compound	space group	method	result
orthorhombic Cu4 Ga1 Ge1	No. 63	DFT (r2SCAN)	n(Cu 3d) per atom summed over filled states 9.7; copper 3d band centre (filled states only, Fermi level at zero) -3.49 eV; n(Ga 4s) per atom summed over filled states 1.4; gallium 4s band centre (filled states only, Fermi level at zero) -6.36 eV; n(Ga 4p) per atom summed over filled states 2.3; gallium 4p band centre (filled states only, Fermi level at zero) -3.49 eV
triclinic C<sub>17</sub>H<sub>13</sub>ClN<sub>4</sub>O	No. 2	r2SCAN+rVV10	n(C 2p) per atom summed over filled states 2.7; normalized first moment of the occupied C 2p projected density of states about the VBM -5.41 eV; n(H 1s) per atom summed over filled states 0.6; normalized first moment of the occupied H 1s projected density of states about the VBM -6.62 eV; n(O 2p) per atom summed over filled states 5.0; normalized first moment of the occupied O 2p projected density of states about the VBM -4.49 eV
hexagonal Ni2 Sc1 Zn3	No. 191	DFT (r2SCAN)	n(Sc 3d) per atom summed over filled states 2.0; scandium 3d band centre (filled states only, Fermi level at zero) -1.87 eV; n(Ni 3d) per atom summed over filled states 9.0; nickel 3d band centre (filled states only, Fermi level at zero) -1.77 eV; n(Zn 3d) per atom summed over filled states 10; zinc 3d band centre (filled states only, Fermi level at zero) -7.56 eV
rhombohedral Al2 Ba1 Ge2 Li2	No. 166	DFT (r2SCAN)	n(Ge 4p) per atom summed over filled states 3.5; germanium 4p band centre (filled states only, Fermi level at zero) -2.90 eV